First-principles data

Si(100)-(2×1), with one F on each dimer atom, Cl atom (bonded to Zr; one of 4 alike) of intact adsorbed ZrCl4, coverage 0.85 per nm² by r2SCAN+rVV10 (remark: at best metastable, as a reacted form is lower) → bond length Cl-Zr 2.32 Å, height above the adsorbate-free surface's top heavy atom 3.0 Å